Computed values

* GaNV3 in Cmcm, no. 63, neutral vanadium monovacancy (site 2 of 2), 30 atoms/cell: r2SCAN+SOC density of states within about 0.4 eV of the Fermi energy 0.681 states/eV per atom